First-principles data

compound; symmetry; system; theory; remark; ω_max(Γ) [1/cm]
WC-type NbN; P-6m2; +3.6% shear strain between [11-20] and [0001]; optB88-vdW; without LO-TO splitting; 547
tetragonal Sn₄CuIr; #123; -; DFT (PBEsol); without LO-TO splitting; 180